DFT results

Si dangling bond (backed by three O) with added H near the interface of nitrided SiO2 on Si0.75Ge0.25(110) strained to Si, 6.1 Å from interface 1 on the amorphous SiO$_{2}$ side
functional: HISS
remark: one site in one model; shallow levels aren't counted; a lower structure may be missing
stable charge across the gap of Si0.75Ge0.25: 0.00 e

Si dangling bond (backed by two Ge and one Si) with added Br near the interface of HfO2/SiO2 on Si0.75Ge0.25(001) strained to Si, lower Si$_{0.75}$Ge$_{0.25}$ (001) face against SiO$_{2}$, interface 4, 0.6 Å into Si$_{0.75}$Ge$_{0.25}$
functional: HISS
remark: one site in one model; shallow levels aren't counted; a lower structure may be missing
stable charge across the gap of Si0.75Ge0.25: 0.00 e